First-principles data

With harmonic transition-state theory on rev-vdW-DF2, we obtain for the H-transfer step CH<sub>3</sub>CH<sub>2</sub>OH(ad) + hfac(ad) → CH<sub>3</sub>CH<sub>2</sub>O(ad) + hfacH(ad) on the (0001) facet of Ru (Hhfac: hexafluoroacetylacetone (enol), hfac: hexafluoroacetylacetonate) (remark: this method missed its lab check on barriers; no saddle was found on the path) a log10 of the backward rate constant in s⁻¹ (300 °C, per site at unit coverages) of 10.2.
Calculations on the gas-phase dissociative electron attachment e⁻ + SiH(NsBu2) → SiH + NsBu2⁻ with ωB97M-V//ωB97X-D3(BJ) (remark: not checked against measurements) yield a thermochemical threshold energy at 0 K of 3.19 eV.
Calculations on molybdenum replacing zirconium in Pb<sub>2</sub>ZrTiO<sub>6</sub> in No. 160 with DD-RSH-CAM (remark: less sure for a partly filled d or f shell) yield a transition level above valence band (+2/+1) of 2.36 eV and a transition level below conduction band (+2/+1) of 2.02 eV.
Calculations on the adsorbed product of the step O-H* + Ru(EtCp)2 → O-Ru(EtCp)* + EtCpH on hydroxylated m-HfO<sub>2</sub>(-111) with terminal and bridging OH coverages of 2.3 and 2.3 nm⁻² (coverage 0.76 × 10¹⁴ cm⁻²) with r2SCAN on r2SCAN+rVV10 geometries (remark: the product may have lower forms) yield a shift of the vacuum level by the adsorbate (relative to the adsorbate-free surface) of -0.43 eV.
With transition-state theory on HSE06-D3(BJ)//r2SCAN+rVV10, we obtain for the reaction H* + H* → H2(g) (recombinative desorption) at the two atoms of one dimer (Ge-H and Ge-H) on H-covered pseudomorphic Si<sub>0.5</sub>Ge<sub>0.5</sub>(001)-2×1 with the in-plane lattice of Si, film strain −2.0% (periodic surface cell, 2.36 nm²) (remark: r2SCAN+rVV10 missed its lab check on barriers; a higher saddle may lie on the way; one random arrangement of the alloy; other bonds change too; the surface rearranged as it relaxed) a log10 of the rate constant of crossing the barrier in s⁻¹ (400 °C) of -2.7, a log10 of the rate constant of crossing the barrier in s⁻¹ (600 °C) of 1.1, a log10 of the rate constant of crossing the barrier in s⁻¹ (800 °C) of 3.5 and a log10 of the rate constant of crossing the barrier in s⁻¹ (1000 °C) of 5.1.
With PBEsol (partly with r2SCAN force constants) + T-matrix and Boltzmann transport, we obtain for arsenic replacing nitrogen in GaN (defect charge q = 0, n<sub>def</sub> = 1 × 10^20 cm^-3, orientation-averaged) (remark: the same calculation in r2SCAN missed its lab check) a lattice thermal conductivity at 300 K (free paths limited by boundaries to 20 nm) of 16.0 W/(m K), a lattice thermal conductivity at 300 K (free paths limited by boundaries to 100 nm) of 35.1 W/(m K) and a lattice thermal conductivity at 300 K (free paths limited by boundaries to 1000 nm) of 66.9 W/(m K).
Calculations on a two-atom system of uncharged Hg and Pb in free space (lowest potential curve found, separated-atom asymptote set to zero) with scalar-relativistic LDA (remark: not checked against measurements) yield an interaction energy (0.45 Å apart) of 8428.0 eV, an interaction energy (0.5 Å apart) of 5891.1 eV, an interaction energy (0.6 Å apart) of 3135.1 eV, an interaction energy (0.7 Å apart) of 1790.9 eV, an interaction energy (0.8 Å apart) of 1062.4 eV and an interaction energy (0.9 Å apart) of 651.6 eV.
With TASK on r2SCAN geometries, we obtain for Ge (Fd-3m) with P on 0.463% of the Ge sites (2.0×10²⁰ cm⁻³) (periodic array of neutral dopants, at the undoped r2SCAN lattice, no spin-orbit coupling, conduction band edge taken at L) (remark: not checked against measurements) a dopant scattering potential for electrons (rms matrix element times cell volume, between states 1.11 Å⁻¹ apart and 0.03 eV from the band edge) of 74 eV Å³.
With r2SCAN-D4//ωB97X-D3(BJ), we obtain for the product complex in the MoO<sub>2</sub>Cl + CH<sub>3</sub>Cl abstraction channel of the gas-phase MoO<sub>2</sub>Cl<sub>2</sub> + CH<sub>3</sub> reaction (doublet spin state) (remark: not checked against measurements) an enthalpy at 298 K relative to the separated reactants of 34.9 kJ/mol.
With LAK on r2SCAN geometries, we obtain for an In atom (bonded to 6 O at 2.13 to 2.27 Å) (the lower in coupling of 2 such) in non-crystalline In–Ga–Zn oxide with [In]:[Ga]:[Zn] = 5:1:3 (defect-free quenched configuration #2) (remark: such values missed their lab check, which had only other elements; a learned potential made the glass) a quadrupole coupling C_Q of ¹¹⁵In of -152 MHz.
With r2SCAN+rVV10, we obtain for an F atom (bonded to Al of the surface) of intact adsorbed ClF3 on amorphous Al2O3 with 7.2 F per nm² (coverage 0.90 per nm²) (remark: one small patch, and a learned potential made the glass; the surface is metastable, as it has a lower form; partly dissociated, with a bond stretched by over 18%; a bond of the surface opens) a bond length F-Al (to the surface) of 1.78 Å and a height above the adsorbate-free surface's top heavy atom of 0.1 Å.
With TASK, we obtain for a single silicon vacancy near the boundary between SiO<sub>2</sub> and (001) Si<sub>0.75</sub>Ge<sub>0.25</sub> epitaxially strained to Si (8.9 Å into Si<sub>0.75</sub>Ge<sub>0.25</sub> from interface 2, local environment 1 Ge + 3 Si) (remark: one site in one model; not converged with the cell's size; the same calculation in HSE06 missed its lab check) an effective correlation energy U (charge +1) of 0.34 eV.
Calculations on aniline adsorbed on β-Si3N4(0001) with 6.0 Si-H and 6.0 NH per nm² (1.50 nm² cell) with optB88-vdW//r2SCAN+rVV10 (remark: not checked against measurements) yield a molecular adsorption energy (negative if bound) of -0.75 eV.
Calculations on an In atom (neighbours O at 2.13, 2.14, 2.14, 2.23 and 2.29 Å; H at 1.90 Å; nearest metal Zn at 2.99 Å; 1.9 Å from the defect) at interstitial H (charge -1; as H on metal; nearest metals In at 1.9 Å, In at 1.9 Å, Ga at 3.2 Å, Ga at 3.2 Å and Zn at 3.3 Å) in a-InGaZnO<sub>4</sub> (low density, 4.75 g/cc) with HSE06 ΔSCF on r2SCAN geometries (remark: not checked against measurements; a learned potential made the glass; usually not the lowest form at this charge; includes a lasting rearrangement of the glass; without the cell's charged background, about 0.2 eV higher per unit of positive charge) yield a core-level In 3d binding-energy shift (relative to its element's mean in the defect-free film) of -0.28 eV.
Calculations on TlMo3Te3 in P63/m (r2SCAN structure) with r2SCAN+SOC + Boltzmann transport with a constant mean free path (remark: not checked against measurements; without dispersion, so weakly bound layers or chains may lie too far apart; its Fermi surface is small, so slight doping could change this greatly) yield a transverse orbital magnetoresistance Δρ/ρ (averaged over three axes, with field times mean free path at 100 T nm) of 5.0 %, a transverse orbital magnetoresistance Δρ/ρ (averaged over three axes, with field times mean free path at 1000 T nm) of 76 %, a longitudinal orbital magnetoresistance Δρ/ρ (averaged over three axes, with field times mean free path at 100 T nm) of 4.0 % and a longitudinal orbital magnetoresistance Δρ/ρ (averaged over three axes, with field times mean free path at 1000 T nm) of 20 %.
Calculations on polar Pca2₁ HfO<sub>2</sub> containing Ba on 3.12% of cation sites together with compensating O-site vacancies on 1.56% of O sites (uniform switching through the tetragonal structure, (111) film, ε<sub>biax</sub> = -2%, one quasirandom Hf<sub>31</sub>BaO<sub>63</sub> cell) with LDA (remark: not checked against measurements; the tetragonal structure is no minimum here, so the path may pass by others) yield a switching barrier of 84.6 meV per formula unit, an energy of the reversed state relative to the start, with the dopants left in place of 70.6 meV per formula unit and a spontaneous polarization (half the charge switched along c) of 56.0 μC/cm².